| formula | symmetry | functional | V/N [Å3/atom] |
|---|---|---|---|
| In2Ga2SbTe3 | Imm2 | DFT-PBEsol | 26.4 |
| MoCu3S4 | Ima2 | DFT-r2SCAN | 18.8 |
| Mo2CrMn | Fm-3m | MACE-MPA-0 (machine-learned potential) | 13.5 |
| ordered Sr2AlGeAs0.5P0.5 | Pm | LAK | 30.1 |